| compound | symmetry | functional | remark | excess enthalpy over a mechanical mixture of Immm Ca2CuO3 and Immm Ca2CdO3 [meV/atom] |
|---|---|---|---|---|
| Ca4CdCuO6 | C2/m, no. 12 | AM05+U | doubtful: it includes the strain energy of another functional's geometry | -1.057 |